Computed values

With r2SCAN, we obtain for chalcopyrite copper aluminium ditelluride (-2.4% biaxial strain in (001), no Poisson relaxation) an elastic strain energy of 12.95 meV atom⁻¹ and an average in-plane stress (tensile positive) of -3.331 GPa.
With PBEsol, we obtain for ordered Mg₀.₂₅Cd₀.₇₅Te₀.₇₅S₀.₂₅ in Cm (remark: doubtful) an ε∞ (isotropic average) of 7.430 and a direction-averaged n(0) of 2.726.
Calculations on TaZnGaGe in I4̄m2 with PBEsol (remark: without LO-TO splitting) yield a maximum zone-center phonon frequency (no LO-TO splitting) of 229 1/cm.
Calculations on chromium tetraboride in Immm ((001)-plane biaxial strain: +1.6%) with vdW-DF3-opt1 yield a theoretical band gap of 0.00 eV.
Calculations on BaHgAsH in P4/nmm with PBEsol yield an average volume per atom of 21.6 Å3/atom.
With PBEsol, we obtain for NaPd₃B in P6/mmm (remark: without LO-TO splitting) a maximum zone-center phonon frequency (no LO-TO splitting) of 609 1/cm.
Calculations on TiRhAl in P63/mmc with PBEsol+SOC yield a theoretical band gap of 0.00 eV.
With LDA, we obtain for ordered Cs₀.₇₅Li₀.₂₅Br in Pm3̄m a conduction-band effective mass of 0.43 m_0.